Computed values

Crystal; Symmetry; System; Functional; Remark; Result
CaPbHgO2Cl2; Cm; -; WC; doubtful; hole effective mass (harmonic mean over directions) 1.563 m₀
BAl2P2As; P3m1; -; r2SCAN; -; "hole effective mass (harmonic mean over directions) 0.325 m₀; polycrystalline shear modulus in the Voigt-Reuss-Hill approximation 60.58 GPa; VRH-averaged elastic modulus E 150.5 GPa; stiffness matrix element C11 177.6 GPa; stiffness matrix element C12 52.82 GPa"
RuO4; C2/c; +2% biaxial strain in the (001) plane; LDA; -; "hole effective mass (harmonic mean over directions) 1.995 m₀; energy relative to the unstrained structure 1.533 meV atom⁻¹; mean biaxial stress (tension positive) 0.852 GPa"
Cs2LuScS4; R-3m; -; r2SCAN; -; "hole effective mass (harmonic mean over directions) 0.575 m₀; polycrystalline shear modulus in the Voigt-Reuss-Hill approximation 30.43 GPa; VRH-averaged elastic modulus E 75.57 GPa; stiffness matrix element C11 91.17 GPa; stiffness matrix element C12 25.61 GPa"
Al6BAs7; R3m; +2.25% (0001) biaxial strain; r2SCAN; -; "hole effective mass (harmonic mean over directions) 0.222 m₀; energy relative to the unstrained structure 11.40 meV atom⁻¹; mean biaxial stress (tension positive) 3.618 GPa"
Rb2TiWN4; I-4; -; LAK; -; hole effective mass (harmonic mean over directions) 0.722 m₀
indium monoxide; Immm; -; r2SCAN; -; "hole effective mass (harmonic mean over directions) 0.223 m₀; polycrystalline shear modulus in the Voigt-Reuss-Hill approximation 26.45 GPa; VRH-averaged elastic modulus E 72.68 GPa; ν_VRH 0.374; longitudinal sound speed in the polycrystalline material 4.707 km/s"
CdAsP; C2; -; LDA; doubtful; hole effective mass (harmonic mean over directions) 0.202 m₀
SrGeF; R-3m; -; PBEsol+D3(BJ); -; hole effective mass (harmonic mean over directions) 0.986 m₀
C5FeO5; C2/c; 8 GPa; r²SCAN+D3(BJ); doubtful; hole effective mass (harmonic mean over directions) 2.956 m₀
germanium disulfide; P42/nmc; -; mTASK; -; hole effective mass (harmonic mean over directions) 1.140 m₀
C17H10N5O8S4; P-1; -; optB86b-vdW; doubtful; hole effective mass (harmonic mean over directions) 2.943 m₀
CdHgS2; Pna21; +0.75% biaxial strain in the (001) plane; r²SCAN+SOC; -; hole effective mass (harmonic mean over directions) 0.307 m₀
Ga4Se3S; P63mc; ε_[1-100] = -2.4%, uniaxial; r2SCAN; -; hole effective mass (harmonic mean over directions) 0.371 m₀
alpha-Zn3P2; P42/nmc; at 15 GPa; r2SCAN; -; hole effective mass (harmonic mean over directions) 0.236 m₀
copper cadmium germanium sulfide; Aem2; -; WC; -; hole effective mass (harmonic mean over directions) 0.278 m₀